Computed values

Calculations on interstitial Cu atom in the vicinity of the a-HfO2/a-InGaZn4O7 interface (1.7 Å into the amorphous InGaZn4O7 from interface 2, bonded to 4 O at charge +3, bonded to 3 O + 2 Zn at charge +1, Fermi level at the VBM of amorphous InGaZn4O7, against fcc Cu) with HISS (remark: one site in one model; includes a wider rearrangement of the stack; a hybrid's energy for a metal is a doubtful reference; not checked against measurements) yield a formation energy of the +3 charge state of -5.47 eV and a formation energy of the +1 charge state of -1.49 eV.
With DFT-r2SCAN, we obtain for interstitial H near the Al2O3/Si(001) interface (6.3 Å into the amorphous Al2O3 from interface 1, the upper (001) face of Si against Al2O3, bonded to 1 O at charge +1, bonded to 2 Al at charge -1, Fermi level at the VBM of Si, against H2 molecules) (remark: one site in one model; includes a wider rearrangement of the stack; not converged with the cell's size; not checked against measurements) a formation energy of the +1 charge state of -0.45 eV.
With rev-vdW-DF2, we obtain for CH3O on CH2CHCH2/Rh(211) at a precoverage of 2.8 CH2CHCH2/nm² (slab cell with a surface area of 1.07 nm²) (remark: this method missed its lab check on clean surfaces) an energy of formation from CH4(g), H2O(g) and H2(g) of 0.73 eV and an adsorption energy difference from the bare surface (positive if weaker) of 0.33 eV.
Calculations on the H interstitial at the SiO2/Si0.75Ge0.25(001) interface (Si0.75Ge0.25 strained to Si) (1.0 Å into the amorphous SiO2 from interface 2, bonded to 1 O at charge +1, bonded to 1 Si at charge -1, Fermi level at the VBM of Si0.75Ge0.25, against H2 molecules) with DFT-HSE06 (remark: one site in one model; not checked against measurements) yield a formation energy of the +1 charge state of 0.69 eV and a formation energy of the -1 charge state of 2.02 eV.
With rev-vdW-DF2, we obtain for SiH3SiH2 adsorbed on Ni-terminated δ-Ni2Si(100) (axes b < a < c) precovered with 5.7 Cl per nm² (1.05 nm² cell) (remark: this method missed its lab check on clean surfaces; the layer rearranges into a higher form than its reference, and a lower one may exist; an adsorbate has partly split) a formation energy (reference species: SiH4(g), H2(g)) of -1.66 eV.
Calculations on an oxygen vacancy near the a-Al2O3/β-Ga2O3(-201) interface (1.1 Å into the β-Ga2O3 from interface 1, at a site bonded to 3 Ga, Fermi level at the VBM of β-Ga2O3, against O2 molecules) with DFT-HSE06 (remark: one site in one model; not converged with the cell's size; not checked against measurements) yield a formation energy of the +2 charge state of -0.57 eV.
Calculations on an O vacancy near the interface of SiO2 on Si0.25Ge0.75(001) at its own lattice constant (5.4 Å inside amorphous SiO2 from interface 1, site coordinated by 2 Si, Fermi level at the valence band maximum of Si0.25Ge0.75, relative to O2 molecules) with HISS (remark: one site in one model; not checked against measurements) yield a formation energy of the 0 charge state of 6.09 eV.
With DFT-HSE06, we obtain for P vacancy near the pseudomorphic In0.5Ga0.5P/GaAs(001) interface (3.5 Å into the In0.5Ga0.5P from interface 1, at a site bonded to 2 Ga + 2 In, Fermi level at the VBM of GaAs, against black P) (remark: one site in one model; includes a wider rearrangement of the stack; not checked against measurements) a formation energy of the -2 charge state of 5.21 eV.
Calculations on Al(CH3)2Cl2 adsorbed on Al/Cu-terminated η2-CuAl(001) (axes b < c < a) with RPBE//rev-vdW-DF2 (remark: the same calculation in rev-vdW-DF2 missed its lab check; some starts fell apart, so it may be short-lived) yield a formation energy relative to Al(s), CH4(g), HCl(g) and H2(g) of -1.90 eV.
With DFT-r2SCAN, we obtain for an O vacancy near the interface of SiO2 on polar Al0.25Ga0.75N surfaces (1.8 Å into the amorphous SiO2 from interface 2, the N face, (000-1), of Al0.25Ga0.75N against SiO2, at a site bonded to 1 Ga + 1 Si, Fermi level at the VBM of Al0.25Ga0.75N, against O2 molecules) (remark: one site in one model; the defect moves or rebonds away from this site; not converged with the cell's size; not checked against measurements) a formation energy of the +2 charge state of 0.86 eV and a formation energy of the +1 charge state of 3.26 eV.
With rev-vdW-DF2, we obtain for H atom adsorbed on Mo(321) at a CH2CHCH2 precoverage of 2.7 nm⁻² (slab cell with a surface area of 1.11 nm²) (remark: this method missed its lab check on clean surfaces) a formation energy relative to H2(g) of -0.73 eV and an adsorption energy difference from the bare surface (positive if weaker) of 0.04 eV.
Calculations on interstitial O atom in the vicinity of the a-Al2O3/a-InGaZn4O7 interface (located 5.7 Å from interface 1 within a-InGaZn4O7, at q = +1 bonded to 1 Ga + 2 Zn, at q = -2 bonded to 3 Ga, E_F at the amorphous InGaZn4O7 VBM, vs molecular O2) with HISS (remark: one site in one model; includes a wider rearrangement of the stack; the defect moves or rebonds away from this site; not converged with the cell's size; its depth differs with its charge; not checked against measurements) yield a formation energy of the -2 charge state of 5.04 eV.